DFT results

[r2SCAN+D3(BJ)] InGaSe2 (P-6m2), neutral In vacancy (next to 1 In and 3 Se), 48-atom cell: mean radial displacement of the defect's first coordination shell (positive outward) = -0.785 Å, maximum host-atom displacement = 1.358 Å
[r2SCAN meta-GGA] In4Ga3As7 (P1), neutral As-on-Ga antisite (site 2 of 3), 28-atom cell: mean radial displacement of the defect's first coordination shell (positive outward) = 0.122 Å, maximum host-atom displacement = 0.171 Å
[GGA-PBEsol] CuMn2InSe4 (I-42m), neutral Cu on the Se site, periodic cell with 32 atoms: mean radial displacement of the defect's first coordination shell (positive outward) = -0.605 Å, maximum host-atom displacement = 0.776 Å
[r2SCAN meta-GGA] Mg8ScPt6 (R-3), neutral Pt vacancy defect, periodic cell with 30 atoms: mean radial displacement of the defect's first coordination shell (positive outward) = 0.042 Å, maximum host-atom displacement = 0.226 Å
[r2SCAN meta-GGA] NiTeO4 (P-1), neutral O vacancy defect (next to 2 Ni and 1 Te), periodic cell with 36 atoms: mean radial displacement of the defect's first coordination shell (positive outward) = 0.085 Å, maximum host-atom displacement = 0.271 Å
[GGA-PBEsol] Zn2V3MnO8 (C2/m), neutral V vacancy (site 1 of 2), 28-atom cell: mean radial displacement of the defect's first coordination shell (positive outward) = 0.143 Å, maximum host-atom displacement = 0.258 Å
[r2SCAN meta-GGA] Hf4VC5 (R-3m), neutral C vacancy defect (site 2 of 3), periodic cell with 30 atoms: mean radial displacement of the defect's first coordination shell (positive outward) = 0.181 Å, maximum host-atom displacement = 0.278 Å
[r2SCAN+D3(BJ)] TaSnS3Se (P3m1), neutral S vacancy defect (site 2 of 3), periodic cell with 24 atoms: mean radial displacement of the defect's first coordination shell (positive outward) = -0.099 Å, maximum host-atom displacement = 1.144 Å
[r2SCAN meta-GGA] In6N5As (P3m1), neutral N vacancy defect (site 3 of 5), periodic cell with 36 atoms: mean radial displacement of the defect's first coordination shell (positive outward) = -0.095 Å, maximum host-atom displacement = 0.259 Å
[r2SCAN meta-GGA] MgCd2Zn3Se6 (Cm), neutral Zn-on-Cd antisite (site 1 of 2), 36-atom cell: mean radial displacement of the defect's first coordination shell (positive outward) = -0.155 Å, maximum host-atom displacement = 0.177 Å
[r2SCAN meta-GGA] MgZrGa6 (P4/mmm), neutral Zr vacancy defect, periodic cell with 32 atoms: mean radial displacement of the defect's first coordination shell (positive outward) = -0.120 Å, maximum host-atom displacement = 0.136 Å
[r2SCAN meta-GGA] Pb3Sn2S3Se2 (Cm), neutral S on the Se site (next to 3 Pb and 3 Sn), periodic cell with 30 atoms: mean radial displacement of the defect's first coordination shell (positive outward) = -0.056 Å, maximum host-atom displacement = 0.117 Å
[r2SCAN meta-GGA] HgB4O7 (mercury tetraborate) (Pmn2_1), neutral Hg vacancy defect, periodic cell with 48 atoms: mean radial displacement of the defect's first coordination shell (positive outward) = 0.088 Å, maximum host-atom displacement = 0.175 Å
[r2SCAN meta-GGA] Mg2Zn4S5Se (Cm), neutral Mg vacancy defect (site 1 of 2), periodic cell with 36 atoms: mean radial displacement of the defect's first coordination shell (positive outward) = -0.058 Å, maximum host-atom displacement = 0.095 Å
[GGA-PBEsol] ordered ZnS0.5Se0.5 (Cm), neutral Zn vacancy defect (site 2 of 6), periodic cell with 24 atoms: mean radial displacement of the defect's first coordination shell (positive outward) = -0.167 Å, maximum host-atom displacement = 0.211 Å
[r2SCAN meta-GGA] BaThP2O8 (C2/c), neutral Th vacancy defect, periodic cell with 48 atoms: mean radial displacement of the defect's first coordination shell (positive outward) = 0.142 Å, maximum host-atom displacement = 0.480 Å
[r2SCAN meta-GGA] Ba2Mg2Sb3 (P-1), neutral Mg vacancy defect (site 1 of 2), periodic cell with 28 atoms: mean radial displacement of the defect's first coordination shell (positive outward) = 0.129 Å, maximum host-atom displacement = 0.216 Å
[r2SCAN meta-GGA] ZrIrCuAl (F-43m), neutral Zr vacancy defect, periodic cell with 32 atoms: mean radial displacement of the defect's first coordination shell (positive outward) = -0.518 Å, maximum host-atom displacement = 1.103 Å
[r2SCAN meta-GGA] La6As2SeS3 (C2/m), neutral S-on-As antisite, 36-atom cell: mean radial displacement of the defect's first coordination shell (positive outward) = -0.019 Å, maximum host-atom displacement = 0.027 Å
[r2SCAN+rVV10] Ge2OF4 (Cc), neutral F vacancy defect (site 1 of 4), periodic cell with 28 atoms: mean radial displacement of the defect's first coordination shell (positive outward) = -0.096 Å, maximum host-atom displacement = 0.286 Å
[r2SCAN meta-GGA] In2GaAl4P7 (Imm2), neutral Ga-on-P antisite (next to 4 Al), 28-atom cell: mean radial displacement of the defect's first coordination shell (positive outward) = 0.104 Å, maximum host-atom displacement = 0.115 Å
[r2SCAN meta-GGA] Be12Mo (I4/mmm), neutral Be vacancy defect (12-fold site), periodic cell with 52 atoms: mean radial displacement of the defect's first coordination shell (positive outward) = -0.008 Å, maximum host-atom displacement = 0.098 Å
[r2SCAN meta-GGA] Mg4Au3Bi (R-3m), neutral Au vacancy defect (7-fold site), periodic cell with 32 atoms: mean radial displacement of the defect's first coordination shell (positive outward) = -0.008 Å, maximum host-atom displacement = 0.181 Å
[r2SCAN meta-GGA] Nb4VN5 (P-6m2), neutral N vacancy (site 1 of 3), 40-atom cell: mean radial displacement of the defect's first coordination shell (positive outward) = 0.014 Å, maximum host-atom displacement = 0.026 Å